Computed values

Within GGA-PBE, Mg3ZnS4 [R-3m] (at 6 GPa) is found to have a me* of 0.32 m_e.
MoRu5 [Cm, No. 8] was studied in GGA-PBE, where its density of electronic states g(E) within roughly 0.2 eV on either side of the Fermi level equals 0.829 states/eV per atom.